Crystal, System, Functional, Remark, Result
α-aluminium oxide, "vacancy–La complex (VO–LaAl), total magnetic moment 1 μB for q = +3 and 0 μB for q = +2", DFT-HSE06, from an extrapolated curve; such values missed their lab check, "relaxation energy (charge +3, from the geometry of charge +2) 1.27 eV; Huang Rhys factor (charge +3, from the geometry of charge +2) 19"
baddeleyite-type hafnium dioxide, "vacancy–Sc complex (VO–ScHf), O site in a shell of 3 Hf, mean radius 2.08 Å, charge states +1 and 0 with net moments of 0 μB and 1 μB respectively, the 0 state being metastable", DFT-HSE06, such values missed their lab check, "relaxation energy (charge +1, from the geometry of charge 0) 1.29 eV; Huang Rhys factor (charge +1, from the geometry of charge 0) 40; effective phonon energy (charge +1, along the +1/0 configuration coordinate) 28 meV; relaxation energy (charge 0, from the geometry of charge +1) 1.26 eV; Huang Rhys factor (charge 0, from the geometry of charge +1) 37; effective phonon energy (charge 0, along the +1/0 configuration coordinate) 29 meV"